Computed values

* Mn2CoPdNi12 [No. 139]: WC magnetic moment per atom 0.95 Bohr magnetons per atom
* ordered Sc0.5Ga0.25Al0.25N [No. 139]: PET-MAD-S 1.6 (machine-learned potential) compression modulus 211 GPa
* La3Ni5HfO14 [No. 150]: r²SCAN highest spin moment of any atom 1.910 μ_B
* Fe3Al [Fm-3m], at 5 GPa: r²SCAN N(E) within ~0.2 eV of E_F 0.899 states/eV per atom, mean Fermi speed 3.116 10⁵ m/s, spin polarization near the Fermi level -59.76 %, highest spin moment of any atom 2.479 μ_B [lab value: Fe3Al (Fm-3m) at ambient pressure: ordered moment 2.2 μB (for Fe, Fe site with eight Fe neighbours)]
* cristobalite-like BPO4: r²SCAN a-axis lattice constant 4.355 angstrom, lattice constant c 6.662 angstrom, theoretical density 2.781 g cm⁻³, nearest-neighbor distance averaged over all atoms 1.474 angstrom, shortest B nearest-neighbour distance 1.464 angstrom, distance from boron to the furthest atom in its first coordination sphere 1.464 angstrom [lab value: a = 4.34, c = 6.65 Å (tetragonal, grown by chemical transport), density 2.76 g/cm³ (high-cristobalite type, flotation)]
* cubic SrTiO3 [No. 221], +2% uniaxial strain along [110]: GW (G0W0@PBE) calculated E_g 3.22 eV [lab value: unstrained SrTiO3 (perovskite, Pm-3m): band gap 3.3 eV]
* ordered Ti0.5Hf0.5Fe2 [No. 216]: PBEsol (remark: doubtful) E_form -0.35 eV atom⁻¹
* Li3PO4 [Pnma]: r²SCAN (remark: doubtful) m_h* (harmonic average over directions) 3.915 m₀
* Co4AgPdSn2 [No. 160]: PET-OMat-S (machine-learned potential) volume per atom 15.0 A^3/atom
* Zr2CN [R-3m], +1.5% biaxial strain in the (0001) plane, other dimensions held: PBEsol N(E) within ~0.2 eV of E_F 0.259 states/eV per atom, mean Fermi speed 7.994 10⁵ m/s, energy difference ΔE with respect to the unstrained lattice 9.986 meV atom⁻¹, avg. in-plane stress (+ = tension) 8.588 GPa
* NaC [No. 142], +0.75% biaxial strain in the (001) plane: PET-OMAD-S (machine-learned potential) energy difference ΔE with respect to the unstrained lattice 0.388 meV atom⁻¹, avg. in-plane stress (+ = tension) 0.471 GPa
* Sr2GaVN4 [No. 99]: r²SCAN N(E) within ~0.2 eV of E_F 0.071 states/eV per atom
* ordered Hf0.5Ti0.5O2 [No. 119], at 2.5 GPa: PBEsol a-axis lattice constant 3.868 angstrom, lattice constant c 9.949 angstrom, theoretical density 6.479 g cm⁻³, nearest-neighbor distance averaged over all atoms 1.970 angstrom, shortest Hf nearest-neighbour distance 2.004 angstrom, distance from hafnium to the furthest atom in its first coordination sphere 2.127 angstrom [lab value: Hf0.5Ti0.5O2 (Pbcn) at ambient pressure: density 7.21 g/cm³]
* ordered AlP0.5As0.5 [No. 156]: PET-OMat-S (machine-learned potential) elastic stiffness coefficient c44 35.79 GPa, Voigt-Reuss-Hill Poisson ratio ν_VRH 0.259, empirically estimated Vickers hardness 6.412 GPa, polycrystalline longitudinal elastic wave velocity v_l 6.607 km s⁻¹, S-wave velocity of the polycrystalline material 3.765 km s⁻¹, Debye temperature Θ_D from the average sound velocity 443.6 K
* TiNbVN3 [No. 44]: r²SCAN E_form -1.44 eV atom⁻¹
* Ge2Si4C [No. 8], -2% biaxial strain in the (010) plane: LDA distance from germanium to the furthest atom in its first coordination sphere 2.377 angstrom, strain along the (010) plane normal 1.181 %